Sr₂Ir [C2/m] by PET-OMAD-S (machine-learned potential) => lowest zone-centre optic mode frequency (negative when imaginary) 54.81 cm⁻¹
AlB2-type VB₂, under biaxial strain of -1.6% in the (0001) plane by LDA => lowest zone-centre optic mode frequency (negative when imaginary) 508.6 cm⁻¹